Calculated properties

When the (100) surface of Pd6SnTe2 [I4mm] (8.0 Å film) is calculated with optB88-vdW (remark: doubtful: it includes the strain energy of another functional's geometry), the surface energy is 1.01 J/m².